{"compound": "Si (silicon)", "space_group": "No. 227", "system": "V_Si at the 60° perfect dislocation core, Burgers vector 1/2⟨110⟩, line along ⟨110⟩, glide plane (111), core structure: glide set, with a 5/7 ring and its core atoms paired along the line, one defect per 15.4 Å of line", "method": "r²SCAN", "remark": "this method missed its lab check", "segregation energy to the dislocation with EF at VBM + 0.21 eV, sign chosen so that positive means attraction [eV]": 3.44, "segregation energy to the dislocation with EF at VBM + 0.34 eV, sign chosen so that positive means attraction [eV]": 3.44}